Calculated properties

* C14 ScOs2, magnesium on the scandium site, 1 in 12: GGA-PBEsol substitution energy 1.5 eV
* YScAlN3 (P3m1), sulfur on the nitrogen site (next to 3 Sc and 3 Y), 1 in 12: PW91 (remark: doubtful: it includes the strain energy of another functional's geometry) substitution energy 1.5 eV
* Li2Fe2CS (P4mm), nitrogen on the carbon site, 1 in 4: RPBE (remark: doubtful: it includes the strain energy of another functional's geometry) substitution energy -0.2 eV
* Ba3CdF8 (Pm), potassium on the barium site (site 1 of 3), 1 in 6: PBE+D3(BJ) (remark: doubtful: it includes the strain energy of another functional's geometry) substitution energy 6.2 eV
* Sb2STe2, zinc on the antimony site (5-fold site) in a sheet, 1 in 12: MACE-MPA-0 (machine-learned potential) substitution energy -0.2 eV
* ScAl2N3 (P-3m1), sulfur on the nitrogen site (next to 1 Al and 4 Sc), 1 in 18: BLYP (remark: doubtful: it includes the strain energy of another functional's geometry) substitution energy 3.7 eV
* MgB2TiO6 (R-3), scandium on the titanium site, 1 in 4: MACE-MPA-0 (machine-learned potential) substitution energy -0.1 eV
* In2Ga3AlN6 (P3m1), zinc on the indium site (site 2 of 2), 1 in 8: PET-OMat-S (machine-learned potential) substitution energy 0.3 eV